Calculated properties

tetragonal IrNi12Ga3 (P4/mmm) by PBEsol -> enthalpy of formation -0.24 eV per atom
Mn6NiAl (Pm-3) by PBEsol -> enthalpy of formation -0.03 eV per atom
rhombohedral Al4Ti3O12 (R-3) by TM -> enthalpy of formation -3.09 eV per atom
tetragonal BaYFeNiO5 (P4mm) by LDA (remark: doubtful: it includes the strain energy of another functional's geometry) -> enthalpy of formation -2.42 eV per atom
Zr3PbO (Cmcm) by LDA (remark: doubtful: it includes the strain energy of another functional's geometry) -> enthalpy of formation -1.37 eV per atom
tetragonal AgYTe2 (I-42d) by r2SCAN -> enthalpy of formation -0.91 eV per atom
Hf8W (I4/mmm) by PET-OMAD-S (machine-learned potential) -> enthalpy of formation 0.15 eV per atom
SrCaMgAl7 (P-4m2) by PET-OMat-S (machine-learned potential) -> enthalpy of formation -0.20 eV per atom
rhombohedral MgAlInSnO6 (R3) by r2SCAN+rVV10 -> enthalpy of formation -2.53 eV per atom
L12 LaPd3 by HSE06 -> enthalpy of formation -1.01 eV per atom
monoclinic In3PSb2 (Cm) by HSE06 (remark: doubtful: it includes the strain energy of another functional's geometry) -> enthalpy of formation 0.01 eV per atom
tetragonal KLaSn2O6 (P4/mmm) by PBEsol -> enthalpy of formation -2.24 eV per atom
cubic perovskite AgNiF3 (Pm-3m) by r2SCAN -> enthalpy of formation -1.81 eV per atom
orthorhombic FeCo5 (Cmmm) by LDA (remark: doubtful: it includes the strain energy of another functional's geometry) -> enthalpy of formation 0.08 eV per atom
rhombohedral RaSnCl6 (R-3) by PBEsol -> enthalpy of formation -1.58 eV per atom
hexagonal La2PdNiSb2 (P-6m2) by PET-OMat-S (machine-learned potential) -> enthalpy of formation -0.99 eV per atom
monoclinic Zr4RuSi4 (C2/m) by PET-OMat-S (machine-learned potential) -> enthalpy of formation -0.92 eV per atom
rhombohedral Ta7Pd6 (R-3m) by PBEsol -> enthalpy of formation -0.22 eV per atom
hexagonal In2SnP (P6_3/mmc) by MACE-MPA-0 (machine-learned potential) -> enthalpy of formation 0.01 eV per atom
monoclinic Co3FeSe4S4 (C2/m) by HSE06 (remark: doubtful: it includes the strain energy of another functional's geometry) -> enthalpy of formation -0.25 eV per atom
Al3In3Sb4As2 (P3m1) by PBEsol -> enthalpy of formation -0.13 eV per atom
Cu4Sn2SeSTe4 (Cm) by LDA (remark: doubtful: it includes the strain energy of another functional's geometry) -> enthalpy of formation -0.15 eV per atom
hexagonal LiBi (P6_3/mmc) by TPSS -> enthalpy of formation -0.22 eV per atom
Hf2CoNiSi2Ge2 (P1), P1 order with 50% unlike pairs by HSE06 (remark: doubtful: it includes the strain energy of another functional's geometry) -> enthalpy of formation -0.45 eV per atom